Simulation summary

HSE06-D3(BJ)//r2SCAN+rVV10 gives the reaction Zr-O-H* + Sn(NMe2)4 → Zr-O-Sn(NMe2)3* + HNMe2 (next cycle's ligand exchange; following O-H* + ZrCl4 → O-ZrCl3* + HCl and then O-ZrCl3* + H2O → O-ZrCl2(OH)* + HCl and then O-ZrCl2(OH)* + H2O → O-ZrCl(OH)2* + HCl and then O-ZrCl(OH)2* + H2O → O-Zr(OH)3* + HCl; the grafted Zr is bonded to one O and one OH of the surface) on (101) face of α-cristobalite (SiO2) bearing 4.9 single silanols (≡Si–OH) per square nanometre (1.63 nm² surface cell) (remark: r2SCAN+rVV10 missed its lab check on barriers; a barrierless path may exist) an Ea (from the adsorbed state) of 0.08 eV, an E(TS) − E(separated reactants) of -1.45 eV, an activation barrier for the reverse reaction, starting from the adsorbed products of 0.70 eV and an overall Ea (max. rise from any state to a later state, incl. desorption) of 1.09 eV.